Crystal; Space group; Case; Theory; Result
ScRhSe3; R3c; -; DFT (r2SCAN); volume per atom 21.5 Å^3/atom
YThB5; P2_1/c; -; DFT (r2SCAN); "G 69 GPa; Young's modulus 177 GPa"
SmNiH3(001); Cmcm; -; DFT (r2SCAN); surface energy γ 1.02 J m-2
MgSnP2; P4_12_12; wavelength: 470, thickness: 500, diameter: 20, bias: 1.2, gap: HSE06, bands: semilocal; HSE06, with r²SCAN's spin-orbit correction; calculated bandgap of the photodiode absorber 1.93 eV
Lu3ZrN4; P6_3/mmc; -; DFT (r2SCAN); "G 151 GPa; Young's modulus 363 GPa"
FeCrO3; R3c; -; r²SCAN+U; "G 108 GPa; Young's modulus 279 GPa"
LiBiTe2; R-3m; temperature: 300, bands: hse06, carriers: holes, doping: 19; strained cells' levels (r²SCAN, without spin-orbit coupling); valence-band deformation potential 1.6 eV
CuIn8O8; Fm-3m; -; DFT (r2SCAN); "hyperbolic window width ΔE 0.00 eV; chroma 13; lightness L* 59; redness (a*) -10; b* (yellowness/blueness) -9; minimum plasma energy over polarizations 2.50 eV"